Calculated properties

Task: estimate the B3LYP-D4/C-PCM result for the intermediate in the aqueous cleavage of the Si-O bond of Si(OH)3-OC(O)CH3 (a cluster model of deposited SiO2) by HF with H3O⁺ (3 further explicit waters, etchant at 1 mol/L, its parts already together, associative path; at this point: adduct).
Answer: Si–O distance to the leaving group 1.885 Å, interatomic distance between Si and F in the new bond 1.686 Å and ∠(new bond, bond to LG) 176 deg